First-principles data

[DFT-PBEsol] ordered Cd0.5Zn0.5Ag (space group C2/m, no. 12): D(E) averaged from about 0.4 eV below to about 0.4 eV above E_F = 0.249 states/eV per atom, ω_max(Γ) of the simulation cell = 181.0 cm-1